DFT results

Mg/Hf co-doped zinc-blende GaN (16.7% Mg and 16.7% Hf, as fractions of cation sites), fully relaxed, single Ga32Mg8Hf8N48 SQS by HSE06 on r²SCAN+rVV10 geometries (remark: not checked against measurements) -> E − Ewz 31.7 meV per formula unit
rock salt GaN with O on 12.5% of the anion sites and compensating vacancies on 4.17% of the cation sites, stress-free, Ga46N42O6 cell by DFT (PBEsol) (remark: the same calculation in r2SCAN+rVV10 missed its lab check) -> E − Ewz 732.3 meV per formula unit
rock salt Al0.75Sc0.25N with compensating vacancies on 4.17% of the cation sites and compensating vacancies on 4.17% of the N sites, fully relaxed, single Al34Sc12N46 SQS by DFT (LDA) (remark: the same calculation in r2SCAN+rVV10 missed its lab check) -> E − Ewz 4.0 meV per formula unit
zinc blende Al0.75Sc0.25N with O on 6.25% of the anion sites and compensating vacancies on 2.08% of the cation sites, stress-free, one quasi-random Al35Sc12N45O3 cell by HSE06 on r²SCAN+rVV10 geometries (remark: not checked against measurements) -> E − Ewz 121.1 meV per formula unit
cation-deficient rocksalt AlN with 18.8% Ge and 6.25% compensating vacancies on the cation sublattice, fully relaxed, single Al36Ge9N48 SQS by DFT (PBEsol) (remark: the same calculation in r2SCAN+rVV10 missed its lab check) -> E − Ewz 270.1 meV per formula unit
zinc blende AlN doped with 8.33% La on the cation sites, fully relaxed, single Al44La4N48 SQS by DFT (r2SCAN) (remark: not checked against measurements) -> E − Ewz 13.3 meV per formula unit
Zn-Hf co-doped h-BN-like AlN (8.33% Zn, 8.33% Hf of cation sites), constrained to be planar, fully relaxed, single Al40Zn4Hf4N48 SQS by DFT (r2SCAN) (remark: not checked against measurements) -> E − Ewz 195.8 meV per formula unit
rock salt Ga0.75Sc0.25N with Al on 8.33% of the cation sites, stress-free, one quasi-random Ga32Sc12Al4N48 cell by HSE06 on r²SCAN+rVV10 geometries (remark: the same calculation in r2SCAN+rVV10 missed its lab check) -> E − Ewz 499.1 meV per formula unit
Mg/Si co-doped zinc-blende AlN (4.17% Mg and 4.17% Si, as fractions of cation sites), fully relaxed, single Al44Mg2Si2N48 SQS by DFT (r2SCAN) (remark: not checked against measurements) -> E − Ewz 56.5 meV per formula unit
Al0.75Sc0.25N in the flat-layer P6_3/mmc-type hexagonal structure (planarity imposed), cation sites 6.25% occupied by Si and 2.08% vacant for charge neutrality, fully relaxed, single Al32Sc12Si3N48 SQS by r²SCAN+rVV10 (remark: not checked against measurements) -> E − Ewz 136.3 meV per formula unit
zinc blende Al0.67Sc0.33N with Zn on 18.8% of the cation sites and compensating vacancies on 6.25% of the N sites, stress-free, one quasi-random Al23Sc16Zn9N45 cell by DFT (r2SCAN) (remark: not checked against measurements) -> E − Ewz 120.2 meV per formula unit
Ga-doped layered hexagonal Al0.75Sc0.25N (8.33% of cation sites, layers held flat), fully relaxed, single Al32Sc12Ga4N48 SQS by DFT (r2SCAN) (remark: not checked against measurements) -> E − Ewz 148.2 meV per formula unit